DFT results

## gas-phase dissociative electron attachment e⁻ + RhCp(cod) → Rh(cod) + Cp⁻, cod: 1,5-cyclooctadiene
ωB97M-V//ωB97X-D3(BJ) results
remark: not checked against measurements
thermochemical threshold energy at 0 K: 2.15 eV

## gaseous Ir(OAc)2, name: bis(acetato)iridium
B2GP-PLYP-D3(BJ)//ωB97X-D3(BJ) results
remark: not checked against measurements
adiabatic ionization energy: 8.00 eV
vertical electron affinity: 1.18 eV
adiabatic electron affinity: 1.29 eV
anion vertical detachment energy: 1.47 eV

## Ar–Kr pair (neutral atoms, isolated), lowest electronic state found, relative to the separate atoms
scalar-relativistic CCSD(T) results
remark: the same calculation in r2SCAN missed its lab check on noble gases' repulsion below 80 eV
interaction energy (0.9 Å apart): 201.6 eV
interaction energy (1 Å apart): 138.0 eV
interaction energy (1.1 Å apart): 94.61 eV
interaction energy (1.2 Å apart): 66.05 eV
interaction energy (1.3 Å apart): 47.96 eV
interaction energy (1.4 Å apart): 36.49 eV

## rutile tin dioxide (P4₂/mnm, tetragonal), Mg replacing Sn, charge 0, spin 1, about C2v symmetry, nucleus: Sn with 6 O at 2.01 to 2.15 Å, 2.15 Å from the atom with the most spin, mean of 2 alike
PBEsol on HSE06 geometries results
remark: not a gapped ground state in this method
net spin on the atom (in its Voronoi cell): -0.006 electrons

## aqueous oxidation of the Si-H bond of Si(SiH3)(NH2)(OH)-H (a cluster model of silicon with nitrogen) by H2O2, 3 further explicit waters, etchant at 1 mol/L, multistep oxidation
ωB97M-V/SMD//B3LYP-D4 results
remark: this method missed its lab check; probably too high, as this functional overestimates saddles with a long O-O bond
Gibbs energy of the third transition state relative to the separated reactants (H-O forms, Si-H breaks, O-O breaks and 2 H transfers, 25 °C): 76.7 kJ/mol

## Al(NMe2)3 adsorbed on bare RuAl(110), coverage 1.00 per nm², intact
r2SCAN+rVV10 results
remark: this method missed its lab check; counts from the monomer, though the vapour can be largely dimers
adsorption energy (negative if bound): -3.29 eV

## amorphous form of In₂O₃, O atom (bonded to 4 In at 2.14 to 2.29 Å), defect-free, quenched sample 3
r2SCAN results
remark: such values missed their lab check; a learned potential made the glass
quadrupole coupling C_Q of ¹⁷O: -1.94 MHz
field-gradient asymmetry η: 0.21

## nickel monosilicide (NiSi) (Pnma, orthorhombic), Rh replacing Ni
PBEsol + defect scattering theory results
remark: not checked against measurements
residual resistivity in the dilute limit (averaged over directions): 3.32 μΩ cm per at.%